When an N vacancy with added H near the interface of Si3N4 on Si(001) (3.7 Å into the amorphous Si3N4 from interface 1) is calculated with TASK (remark: one site in one model; shallow levels aren't counted), the stable charge across the gap of Si is 0.00 e.
We ran DFT (r2SCAN) on a Si dangling bond (backed by two Si and one O) with B in place of the Si near the interface of SiO2 on Si(001) (1.3 Å into the Si from interface 1) (remark: one site in one model; shallow levels aren't counted) and found that its stable charge across the gap of Si is 0.00 e.
We ran hybrid DFT (HSE06) on Al on Si's site near the interface of Si4O5N2 on Si(001) (1.5 Å into the amorphous Si4O5N2 from interface 2, at a site bonded to 1 N + 3 O) (remark: one site in one model; shallow levels aren't counted) and found that its stable charge across the gap of Si is -1 e.
We ran DFT (r2SCAN) on interstitial O near the interface of Hf0.5Zr0.5O2/SiO2 on Si(001) (0.3 Å into the amorphous Hf0.5Zr0.5O2 from interface 2, the first interface of SiO2 with Hf0.5Zr0.5O2, bonded to 1 Hf + 1 O + 1 Zr at charge 0, bonded to 1 Si + 1 Zr at charge -2) (remark: one site in one model; shallow levels aren't counted; the defect moves or rebonds away from this site) and found that its stable charge across the gap of Si is -2 e.
When interstitial H in the Si₂N₂O/Si(001) interface region (1.0 Å into Si from interface 1, 1 Si bonds at q = +1, 1 Si bonds at q = -1) is calculated with HISS (remark: one site in one model; shallow levels aren't counted; includes a wider rearrangement of the stack), the stable charge across the gap of Si is 1 e.
We ran TASK on an O vacancy with added NH near the interface of HfO2/SiO2 on Si(001) (model 2) (depth 0.0 Å in the Si, upper (001) face against SiO₂, interface 1) (remark: one site in one model; shallow levels aren't counted) and found that its stable charge across the gap of Si is 0.00 e.
When near-interface O vacancy in Al₂O₃/Si(001) (1.0 Å into amorphous Al₂O₃ from interface 2, the lower Si(001) face against Al₂O₃, site bonded to 2 Al + 1 Si) is calculated with hybrid DFT (HSE06) (remark: one site in one model; shallow levels aren't counted; a nearby site is lower; a lower state of another sort isn't counted), the stable charge across the gap of Si is 0.00 e.